| formula | symmetry | theory | result |
|---|---|---|---|
| YBiO2I2 | P4mm | r²SCAN+rVV10 | energy offset between the first and second valence bands 0.43 eV |
| NiPdAuIn | F-43m | r²SCAN | mean Bader charge on nickel atoms 0.06 e; mean Bader charge on palladium atoms -0.31 e; mean Bader charge on gold atoms -0.48 e; mean Bader charge on indium atoms 0.72 e |
| vanadium disulfide (VS2) | R-3m | r²SCAN + SOC | m_orb(V) for M ∥ c -0.014 μ_B; μ_orb of V (spins ∥ a) -0.018 μ_B |
| Mg3AgAu | C2/m | r²SCAN | orbital-resolved DOS at E_F for Ag 4d (eV⁻¹ per Ag atom) 0.025; orbital-resolved DOS at E_F for Au 5d (eV⁻¹ per Au atom) 0.040 |